compound	system	method	remark	adsorption energy E_ads (negative = exothermic) [eV]
OH adsorbed on hydroxylated monoclinic ZrO2(-111), with 4.5 bridging OH per nm²	coverage 0.75 per nm², intact	HSE06-D3//r2SCAN+rVV10	not checked against measurements	-1.38